First-principles data

We ran PBEsol on neutral He_i in RuAgO4 in C2/c (24-atom host supercell) and found that its greatest distance moved by any host atom is 0.236 angstrom.

When the (100) surface of HfSnGe2O8 in Imm2 (9.8 Å film) is calculated with HSE06, the calculated E_gap is 2.73 eV.

When Zn substituting for Sn (site 2 of 3) in La4GaSn3 in Pmm2 (1 in 12) is calculated with r²SCAN, the substitution energy E_sub is 1.64 eV.

When the AgCuSnTe3 (010) surface in P21/m (6.4-Å-thick slab) is calculated with PBEsol, the electron affinity (EA) is 4.78 eV.

When Bi_Sn in BaHgSnS4 in Ama2 (sublattice concentration 1/4) is calculated with WC, the cell spin magnetic moment is 0.927 Bohr magnetons and the largest local spin magnetic moment μ_spin is 0.148 Bohr magnetons.

When neutral V_Ir (site 2 of 3) in Ti6WIr5 in Cmmm (36-atom supercell, elemental reference states) is calculated with LDA (remark: doubtful: it includes the strain energy of another functional's geometry), the E_f is 2.92 eV.

We ran r²SCAN on neutral V_F (site 2 of 2) in Rb3BiF6 in R3 (30-atom host supercell) and found that its greatest distance moved by any host atom is 0.953 angstrom.

We ran HISS on the Ir2Rh (001) surface in Immm (16.2-Å-thick slab) and found that its density of electronic states g(E) within roughly 0.2 eV on either side of the Fermi level is 0.781 states/eV per atom.

When Ca_Sr in Sr2Pd3 in C2/c (sublattice concentration 1/12) is calculated with HSE06, the substitution energy E_sub is -0.05 eV.

We ran HSE06 on the MoCu (110) surface in P4/mmm (9.1-Å-thick slab) and found that its calculated E_gap is 0.00 eV.

When Pd4CuAgSn8 in C2/m is calculated with PET-OMAD-S (machine-learned potential), the transverse wave speed c_T in a polycrystalline solid is 1.662 km s⁻¹ and the θ_D from the mean sound velocity is 202.4 K.

When the CaMnF6 (010) surface in C2/m (8.6-Å-thick slab) is calculated with PBEsol, the net magnetization is 0.38 μ_B/atom.